We ran r2SCAN meta-GGA on Cu_Al at the Al core of the 90° Shockley partial dislocation in aluminum arsenide (space group #216) (Burgers vector 1/6⟨112⟩, line along ⟨110⟩, glide plane (111), core structure: glide set, with the double-period reconstruction, one defect per 16.1 Å of line) and found that its nearest-neighbor distance of Cu at the dislocation core, charge state +2 is 2.33 angstrom, its Löwdin charge on Cu at the dislocation core in charge state +2 is 0.72 e, its core-centre distance of the minimum-energy site, charge +2 is 0.9 angstrom and its Voronoi excess volume, before segregation, of its most favourable core site at charge +2 is 1.8 %.

When the reactant complex of the gas-phase protolysis ScCp2Cl + CH3OH → Sc(CH3O)CpCl + CpH (singlet) is calculated with r2SCAN-D4//ωB97X-D3(BJ) (remark: not checked against measurements), the H − H(separated reactants) at 298 K is -79.2 kJ/mol.

We ran optB88-vdW//rev-vdW-DF2 on the reaction SiH3Cl* → SiH3* + Cl* on Si-terminated tetragonal WSi2(112) precovered with 6.4 Br per nm² (1.24 nm² cell) (remark: the same calculation in rev-vdW-DF2 missed its lab check on clean surfaces' barriers; the layer has a lower arrangement that the search missed; the surface itself rearranges; the layer rearranges into a higher form than its reference, and a lower one may exist; it binds differently on the clean surface) and found that its transition-state energy relative to that on the clean surface, both referenced to the gas phase is 1.42 eV.

We ran r2SCAN meta-GGA on an O atom (bonded to 1 In and 2 Ga; 3.15 Å from the defect) at an O vacancy (charge +2; the missing O was bonded to 3 Ga; nearest metals Ga at 2.2 Å, Ga at 2.5 Å, Ga at 2.6 Å, Ga at 2.8 Å and Ga at 3.1 Å) in non-crystalline In-Ga oxide of metal composition In:Ga = 2:1 (remark: such values missed their lab check; a learned potential made the glass; the structure isn't a minimum in HSE06) and found that its ¹⁷O C_Q is 4.39 MHz and its EFG asymmetry parameter η is 0.48.

We ran DD-PBE0 on HSE06 geometries on Ge on La's site next to interstitial H in hexagonal La2O3 (space group P-3m1) (charge +1, spin 1/2, about Cs symmetry, nucleus: La with 7 O at 2.34 to 2.66 Å, 3.45 Å from the atom with the most spin) (remark: this charge is never the stable one) and found that its site spin magnetisation (Voronoi-cell integration) is 0.004 electrons.

We ran rev-vdW-DF2 on the reaction Al(N(CH3)2)Cl* → AlCl* + N(CH3)2* on Al-terminated Ni2Al3(10-11) (remark: this method puts whole depositions too far uphill) and found that its ΔrE for separately adsorbed species is -0.18 eV.

When interstitial O at the Σ3 (112)[1-10] symmetric tilt grain boundary in CsCl-type IrAl (one solute atom per 0.88 nm²) is calculated with RPBE (remark: not checked against measurements), the segregation energy at the most stable site, relative to an interstitial site in bulk IrAl (negative = favourable) is -1.60 eV.

When the band of the Si-H stretch of SiH bonded to three Si (mixed with the As-H stretch of AsH2 bonded to Si; 3 modes per cell) at the reacting site after the step AsH3(g) → AsH2* + H* (at two bonded surface atoms (bare Si and bare Si)) on otherwise H-saturated Si(110) surface (1.3 nm² cell) is calculated with r2SCAN+rVV10 (remark: the product may have lower forms), the lower end of the band's harmonic frequency range is 2140 1/cm and the highest harmonic frequency in the band is 2173 1/cm.

When the reactant adduct in the vapor-phase protolysis step Hf(NH2)2I2 + NH3 → Hf(NH2)3I + HI (singlet) is calculated with ωB97X-D3(BJ), the H–I distance (bond formed in the reaction) is 3.34 angstrom and the H-I MBO (bond formed on reaction) is 0.00.

When the homogeneous gas reaction in which RhCl3 oxidatively adds PH3 to afford RhH(PH2)Cl3 is calculated with ωB97X-D3(BJ), the r(P-H) for the reacting bond of reactant 2 is 1.42 angstrom, the Mayer's bond order for the reacting phosphorus-hydrogen bond in the second-listed reactant is 0.98 and the Hirshfeld charge of the phosphorus atom in the second reactant is 0.02 e.

We ran HISS + one-dimensional multiphonon theory with HSE06 coupling on an As_{O} center in monoclinic zirconia (space group #14) (on the O site with 3 Zr neighbours at a mean 2.09 Å, net spin 0 μB at charge +1 and 1 μB at charge 0, in a metastable form at charge +1) (remark: it has rearranged away from the named sites; a lower electronic state was found; one charge is never the lowest (negative U); the carrier changes its orbital on the way; from an extrapolated curve; near or past the s-wave limit, so it only shows fast capture; such values missed their lab check badly, and real capture can be far faster) and found that its direct MPE electron capture cross section at 300 K (initial charge +1) is 1.5e-13 cm².

We ran r2SCAN meta-GGA on the (In_{Ga} + H_{i}) complex in wurtzite gallium nitride (net spin 1 μB at charge 0 and 0 μB at charge -1, in a metastable form at charge 0) (remark: one charge is never the lowest (negative U); the pair isn't bound at some charges; from an extrapolated curve; such barriers missed their lab check, and real ones can be far lower) and found that its classical barrier for hole capture at charge state -1 (configuration-coordinate diagram) is 0.36 eV.

When S impurity at the Σ5 (210)[001] symmetric tilt grain boundary in face-centered cubic Ag (substituting for Ag 2.2 Å from the boundary plane, one solute atom per 0.75 nm²) is calculated with r2SCAN meta-GGA (remark: this method missed its lab check), the segregation energy relative to a substitutional site in bulk Ag (negative = favorable segregation) is -0.43 eV.

We ran r2SCAN+rVV10 on a shorted capacitor of tetragonal (P4mm) BaTiO3 (001) on SrO-ended SrRuO3(001) and under Pt(001) (17 cation planes thick, ending in TiO2, cubic perovskite SrRuO3 and fcc Pt strained to fit the film, abrupt single-domain model, polarized away from the top interface, reached by spontaneous reversal from the opposite polarity) (remark: not checked against measurements) and found that its perpendicular strain ε⊥ at the centre of the film, measured from bulk with the same in-plane lattice is -0.3 % and its mean out-of-plane polar shift between the cation and anion sublattices in the bulk is 0.14 angstrom.

When a Ga atom (bonded to 4 O; 3.73 Å from the defect) at an O vacancy holding one H (charge -1; as H on metal; the missing O was bonded to 3 Ga; nearest metals Ga at 1.2 Å, Ga at 1.8 Å, Ga at 2.8 Å, Ga at 2.9 Å and Zn at 3.5 Å) in non-crystalline Ga-Zn oxide of metal composition Ga:Zn = 2:1 is calculated with r2SCAN meta-GGA (remark: such values missed their lab check; a learned potential made the glass; metals trap two of the electrons; the sign means little, as η is near 1), the C_Q(⁷¹Ga) is 11.3 MHz and the EFG asymmetry parameter η is 0.96.

We ran r2SCAN meta-GGA on Ni substituting for Cu at the Σ5 (310)[001] symmetric tilt grain boundary in θ-CuAl2 (1.1 solute atoms per nm²) (remark: not checked against measurements; may include another fault beside the boundary) and found that its E_seg at the most stable site vs. the same site type in bulk CuAl2 (negative if bound) is -0.05 eV.

We ran r2SCAN meta-GGA on the (Al_{Zr} + H_{i}) complex in ordered Hf0.5Zr0.5O2 (space group #7) (net spin 1 μB at charge -1 and 0 μB at charge -2, in a metastable form at charge -1) (remark: one charge is never the lowest (negative U); such values missed their lab check) and found that its Franck–Condon energy EFC in final charge state -1, from the ground-state geometry of initial charge state -2 is 1.60 eV, its dimensionless Huang–Rhys coupling constant S for the defect relaxing in charge state -1 from its charge -2 geometry is 61, its effective harmonic phonon energy of the q = -1 potential energy curve in the -1/-2 configuration coordinate diagram is 23 meV, its Franck–Condon energy EFC in final charge state -2, from the ground-state geometry of initial charge state -1 is 2.27 eV, its dimensionless Huang–Rhys coupling constant S for the defect relaxing in charge state -2 from its charge -1 geometry is 70 and its effective harmonic phonon energy of the q = -2 potential energy curve in the -1/-2 configuration coordinate diagram is 30 meV.

When perovskite-phase SrHfO3 with 1 indium and 1 niobium co-substituted for hafnium in every 8 formula units (lowest arrangement found, stress-free, space group P-1, pseudocubic axes a ≤ b ≤ c, single domain at 0 K and fixed strain) is calculated with r2SCAN+rVV10 with PBEsol's Born charges and ε∞ (remark: this method missed its lab check), the minimum principal static relative permittivity is 26.2, the median eigenvalue of the static permittivity tensor εs is 34.4 and the static relative permittivity εr (maximum principal value) is 35.1.

We ran r2SCAN+rVV10//rev-vdW-DF2 on HCOOH* → CHOH* + O* on acac-precovered Rh(211) (1.7 acac/nm²) (1.78 nm² cell, acac: acetylacetonate) (remark: the same calculation in rev-vdW-DF2 missed its lab check on clean surfaces' barriers; the slab's lower magnetic state isn't used) and found that its forward activation barrier from the adsorbed reactant is 1.01 eV and its Ea,rev (from separately adsorbed products) is 1.26 eV.

When nitrogen adatom on the clean TiC (100) surface (coverage 0.82 per nm²) is calculated with rev-vdW-DF2 (remark: a bond of the surface opens), the shortest adsorbate–surface N–C distance is 1.22 angstrom.

When a short-circuited TiN(111)/Al0.67Sc0.33N(0001)/TiN(111) capacitor with a wurtzite film and Ti-terminated electrodes (8 cation planes thick, ordered alloy with zigzag chains of the rarer cation, rock-salt TiN strained to fit the film, abrupt single-domain model, with 1/3 H added for each outermost cation at its top interface, polarized toward the top interface, planes counted from the interface that the polarization points away from) is calculated with r2SCAN+rVV10 (remark: not checked against measurements; the electrode is strained by up to 5.6%), the out-of-plane polar cation–anion displacement in cation layer 1 is 0.62 angstrom, the out-of-plane polar cation–anion displacement in cation layer 2 is 0.52 angstrom, the out-of-plane polar cation–anion displacement in cation layer 3 is 0.52 angstrom, the out-of-plane polar cation–anion displacement in cation layer 4 is 0.53 angstrom, the out-of-plane polar cation–anion displacement in cation layer 5 is 0.53 angstrom and the out-of-plane polar cation–anion displacement in cation layer 6 is 0.53 angstrom.

We ran DD-PBE0 on HSE06 geometries on a Mn_{Al} center in w-aluminum nitride (charge +1, spin 3/2, about Cs symmetry, nucleus: Al with 4 N at 1.87 to 1.93 Å, 3.15 Å from the atom with the most spin, mean of 2 alike) and found that its quadrupole coupling constant CQ(²⁷Al) is 4.40 MHz and its site spin magnetisation (Voronoi-cell integration) is 0.009 electrons.

When the aqueous cleavage of the Si-O bond of Si(OH)3-OSn(OH)3 (a cluster model of a silicate of Sn) by water (3 further explicit waters, in pure water, associative path) is calculated with ωB97M-V/SMD//B3LYP-D4 (remark: this method missed its lab check; includes the metal's uptake of water; the metal may hold too few waters; forms with a further bridge, which can be much lower, were left out), the electronic energy change from the separated reactants to the first transition state (forming the Si-O bond) is -47.6 kJ/mol, the electronic energy of INT1 (adduct) relative to the isolated reactants is -49.1 kJ/mol, the Eel(TS2, H transfer) − Eel(separated reactants) is -50.4 kJ/mol, the electronic energy ΔE of intermediate 2 (adduct) referenced to the free reactants is -72.5 kJ/mol and the ΔEel of the Si–O bond-breaking transition state TS3 vs. separated reactants is -60.0 kJ/mol.

When the reaction H* + Cl* → HCl(g) (recombinative desorption) at neighbouring atoms of two dimers in one row (Ge-H and Sn-Cl) on otherwise H-covered Ge(001)-2×1 (2.56 nm² cell) is calculated with rev-vdW-DF2//r2SCAN+rVV10 (remark: r2SCAN+rVV10 missed its lab check on barriers; no saddle was found), the activation energy Ea is 1.69 eV.

We ran r2SCAN-D4/SMD//B3LYP-D4 on the aqueous cleavage of the Si-O bond of SiF3-OSO2OH (a cluster model of SiO2 in sulfuric acid) by water (helped by H3PO4) (3 further explicit waters, etchant at 1 mol/L, associative path) (remark: this method missed its lab check; the change with temperature is unreliable; a lower path may exist) and found that its log10 of the reaction rate per bond in 1/s from the Eyring equation at 80 °C with 1 M etchant is 8.4.

We ran RPBE//r2SCAN+rVV10 on the etch reaction SnF4(s) + 4 C2H6(g) → Sn(C2H5)4(g) + 4 HF(g) of bulk solid SnF4 (space group I4/mmm) (remark: only r2SCAN+rVV10 has a lab check's verdict) and found that its overall reaction energy per atom removed is 3.85 eV.

When an added N atom (bonded to 1 Al at 1.80 Å, 1 Ga at 1.91 Å and 1 In at 2.10 Å; 0.1 Å into the amorphous In3GaZn2O8 from the interface) at an O vacancy with added N (charge -1; 0.1 Å into the amorphous In3GaZn2O8 from the interface) in a stack of amorphous Al2O3 film on amorphous In3GaZn2O8 is calculated with HSE06 ΔSCF (remark: atoms' shifts narrowly missed their lab check; one small model of the interface), the N 1s core-level binding energy referenced to the a-In3GaZn2O8 VBM (calibrated against one experimental line) is 393.44 eV.

We ran TASK on r2SCAN geometries on InGaZnO4:W (R3m) at a doping concentration of 7.7×10²⁰ cm⁻³ (6.25% of Ga replaced) (crystal with Ga and Zn in separate layers, periodic array of neutral dopants, at the undoped r2SCAN lattice, site symmetry 3m, no spin-orbit coupling) (remark: the same calculation in HSE06 missed its lab check; another form is close in energy, and other methods may prefer it) and found that its optical effective mass for E ∥ c (pure host, rigid bands, equal electron count) is 0.414 m₀ and its Drude effective mass transverse to the c axis of the dopant-free host with the same number of electrons in rigid bands is 0.396 m₀.

We ran r2SCAN+rVV10 on the reaction O-H* + O-Ti(NEt2)3* → (O)2Ti(NEt2)2* + HNEt2 (later ligand exchange; following O-H* + Ti(NEt2)4 → O-Ti(NEt2)3* + HNEt2; the grafted Ti is bonded to one O of the surface) on hydroxylated anatase TiO2(001) with 4.7×10¹⁴ cm⁻² terminal OH groups (1.28 nm² cell) (remark: not checked against measurements; may be largely strain) and found that its ΔE_rxn (separated products) is -0.04 eV, its reaction energy ΔE before by-product desorption, products adsorbed is -0.31 eV and its energy of desorption of the gaseous product is 0.27 eV.

When the (Al_{Ga} + Mg_{Ga}) complex in monoclinic gallium oxide (charge 0, spin 1/2, on the Ga site with 6 O at a mean 2.00 Å and the Ga site with 6 O at a mean 2.00 Å, about C1 symmetry, nucleus: O with 2 Ga at 1.81 to 1.82 Å and 1 Mg at 1.97 Å, 2.88 Å from the atom with the most spin) is calculated with PBEsol on HSE06 geometries, the a_iso(¹⁷O) is -5.50 MHz, the axial component of the ¹⁷O hyperfine tensor, (A∥ − A_iso)/2 is -13.0 MHz, the e²qQ/h for ¹⁷O is 4.28 MHz and the site spin magnetisation (Voronoi-cell integration) is 0.084 electrons.

When an ordered monolayer of the carboxylic acid C12H24O3 (R-COOH → RCOO* + ½ H2, R = 11-hydroxyundecyl) on (110) face of bare tantalum (5.21 molecules per nm², 2 per cell) is calculated with rev-vdW-DF2 (remark: this kind of calculation missed its lab check; a carboxylate has bent over, and binds through its carbon too), the monolayer height, measured from the uncoated surface's highest atom to the molecules' highest atom with H omitted is 16.9 angstrom.

We ran r2SCAN+rVV10 on ZnO in the flat-layer P6_3/mmc-type hexagonal structure (planarity imposed), cation sites 4.17% occupied by Y and 2.08% vacant for charge neutrality (stress-free, one quasi-random Zn45Y2O48 cell) and found that its volume per cation is 22.56 Å3 and its axial ratio c/a is 1.289.